## Hf4CuN2 [Cmcm, orthorhombic]
r²SCAN results
formation energy: -1.23 eV per atom

## KAl2O2(PO4) [C2/c]
r²SCAN shifted to the HSE06 gap results
onset of direct absorption at 1 per μm: 6.87 eV
calculated onset above band gap: 0.36 eV
onset of direct absorption at 10 per μm: 8.69 eV
direct absorption at 589 nm: 0.00 per μm
efficiency of an ideal solar cell 0.5 μm thick by direct absorption: 0.0 %

## Y6PtBi2 [P-62m, hexagonal]
r²SCAN+rVV10 results
states at Fermi level with spin-orbit coupling: 0.56 per eV per atom

## Mg3PdPt2In3 [P-62m, hexagonal]
r²SCAN results
states at the Fermi level: 0.31 per eV per atom

## Y3Ga8Al3 [Immm]
r²SCAN results
volume: 18.7 Å³ per atom

## HgH4TeO6 [Pna21]
r²SCAN+rVV10 results
electron density of states mass: 0.49 m_e
effective density of conduction states at 300 K: 8.5e+18 per cm³
distance to the next conduction band: 1.08 eV
hole mass: 5.4 m_e
hole density of states mass: 6.9 m_e
effective density of valence states at 300 K: 4.5e+20 per cm³

## CsV3O6(SeO3)2 [P63, hexagonal]
r²SCAN shifted to the HSE06 gap results
refractive index at long wavelengths: 2.09
electronic permittivity: 4.38
refractive index at 589 nm: 2.17
birefringence at long wavelengths: 0.275
birefringence at 589 nm: 0.308
Abbe number: 19

## C9H11NO5 [P21, monoclinic]
r²SCAN+rVV10 results
bulk over shear modulus: 2.12
longitudinal sound speed: 3.90 km/s
transverse sound speed: 2.10 km/s
mean sound speed: 2.34 km/s
Debye temperature: 343 K
minimum lattice thermal conductivity: 1.1 W/(m K)

## Rb2MnTeO6 [P-31c, trigonal]
r²SCAN+U results
magnetic moment: 0.00 μB per atom

## Cu2SnTe2 [C2/c, monoclinic]
r²SCAN+rVV10 results
calculated least direct gap with spin-orbit coupling: 0.35 eV

## Y4GeAs2 [I-42d]
r²SCAN results
site moments (Y): 0.20 μB
site moments (Ge): -0.05 μB

## RaGeF6 [R-3, rhombohedral]
r²SCAN results
calculated band gap: 7.06 eV

## RbYMnSe3 [Cmcm, orthorhombic]
r²SCAN+rVV10 results
formation energy: -1.67 eV per atom

## Mg6PdCu2 [Immm]
r²SCAN results
interband ε2 (3 eV): 5.6
interband ε2 (5 eV): 2.6

## Sr2CaCu3O6 [P4/mmm, tetragonal]
r²SCAN+U results
electrons per atom (filled shells, Cu 3d): 9.3
band centre from the Fermi level (filled shells, Cu 3d): -3.50 eV
electrons per atom (filled shells, O 2p): 5.2
band centre from the Fermi level (filled shells, O 2p): -2.50 eV

## Ti4C2Se [Cmcm, orthorhombic]
r²SCAN results
mean Bader charge (Ti): 1.42 e
mean Bader charge (C): -2.10 e
mean Bader charge (Se): -1.47 e